Calculated properties

Ga substituting for Hf near the a-HfO2/a-In3GaZn2O8 interface, 0.1 Å from interface 1 in a-In3GaZn2O8, coordinated by 6 O
functional: r²SCAN
remark: one site in one model; a metastable level in HSE06; the glass itself may hold the carrier; the same calculation in HSE06 missed its lab check
(0/-1) charge transition level above the VBM of amorphous In3GaZn2O8: 0.19 eV